Calculated properties

Q: What does r2SCAN give for AgLaMg (space group I4/mmm)?
A: The V/N is 26.3 Å³ per atom.

Q: What does PBEsol give for ordered Hf0.5Zr0.5Ge (space group R-3m)?
A: The direction-averaged ρλ is 35.63 10⁻¹⁶ Ω m², the resistivity–mean free path product in the basal plane is 37.00 10⁻¹⁶ Ω m², the out-of-plane (c-axis) ρλ product is 33.19 10⁻¹⁶ Ω m², the Poisson's ratio νH in the Hill approximation is 0.319, the longitudinal sound velocity vl (polycrystalline) is 4.636 km s⁻¹ and the transverse acoustic velocity vT in polycrystalline form is 2.392 km s⁻¹.

Q: What does HSE06 give for ordered Cd0.4Hg0.4Zn0.2S (space group I-4m2) ((001)-plane biaxial strain: -1.5%) (remark: without LO-TO splitting)?
A: The top zone-centre optical mode is 306 1/cm.

Q: What does HSE06 give for ordered W0.5Mo0.5Si1.75Ge0.25 (space group I4mm)?
A: The V/N is 13.5 Å³ per atom.

Q: What does LDA give for Ca2TeCl2 (space group P-3m1)?
A: The bulk modulus B is 50 GPa.

Q: What does LDA give for CoCuNiTa (space group Pmmm)?
A: The DOS near EF (about ±0.2 eV) is 1.351 states/eV per atom and the Fermi-surface average of vF is 1.860 10⁵ m/s.

Task: estimate the PBEsol result for CaLaPt2Zn2 (space group P-3m1).
Answer: ρ 9.360 g/cm^3, average nearest-neighbor distance ⟨dNN⟩ 2.727 angstrom, lattice parameter a 4.394 angstrom, unit-cell edge length c 7.428 angstrom and Ca-site bond length averaged over the 12 nearest neighbours 3.101 angstrom

Q: What does TPSS give for strontium hexafluoroplumbate(IV) (space group R-3) (using the BaPbF6 cell parameters)?
A: The calculated bandgap is 3.02 eV.

Task: estimate the r2SCAN result for ordered Sn0.25Si0.25Ge0.5 (space group Fmm2).
Answer: lattice parameter a 4.132 angstrom, b lattice parameter 9.914 angstrom, unit-cell edge length c 10.29 angstrom, ρ 4.604 g/cm^3, average nearest-neighbor distance ⟨dNN⟩ 2.463 angstrom and min. Si–1NN distance 2.428 angstrom

Task: estimate the PET-MAD-S 1.6 (machine-learned potential) result for ordered TaVGe0.5Si0.5 (space group P4mm).
Answer: elastic stiffness c44 106.0 GPa and Poisson's ratio νH in the Hill approximation 0.329

Task: estimate the r2SCAN50 result for Ga2S2Te (space group I4_1md) ((110)-plane biaxial strain: -0.75%).
Answer: calculated bandgap 5.44 eV

Task: estimate the HSE06 result for LiAu2ZnAl (space group P3m1) (on the lattice of MgAu2ZnAl).
Answer: calculated bandgap 0.00 eV

Q: What does HSE06 give for ordered Cs0.5K0.5MgSb0.25As0.75 (space group I4mm)?
A: The maximum phonon frequency at Γ (simulation cell) is 311.4 1/cm and the energy relative to the composition-weighted average of CsKMg2Sb2 and CsKMg2As2 in their P4mm forms is 12.24 meV/atom.

Task: estimate the PBEsol result for lead thiosilicate (space group Ama2).
Answer: softest optical mode frequency at q = 0 (negative if unstable) 26.95 1/cm, ε∞ (isotropic average) 9.158 and direction-averaged n(0) 3.026

Q: What does PET-OMat-S (machine-learned potential) give for SrCa3Mg6Ga2 (space group R3m)?
A: The V/N is 26.8 Å³ per atom.

Q: What does HSE06 give for AgCoS2 (space group C2/m)?
A: The heat of formation is -0.45 eV/atom.